DFT results

Within r2SCAN meta-GGA, Au₃C₃La [C2/m, #12] is found to have a mean atomic volume of 17.4 Å³ per atom. NiTiW₂ [Pmmm, #47] was studied in r2SCAN meta-GGA, where its ρ equals 13.42 g cm⁻³, its energy relative to competing phases equals 222 meV per atom, its atomisation energy per atom equals 6.32 eV/atom and its density of states at the Fermi level equals 0.64 per eV per atom. Within r2SCAN meta-GGA, Co₄Ge₅ [C2/m, #12] is found to have a mean atomic volume of 13.8 Å³ per atom. BaTi2PdAs4 [Pmmn] was studied in r2SCAN meta-GGA, where its enthalpy of formation equals -0.89 eV/atom.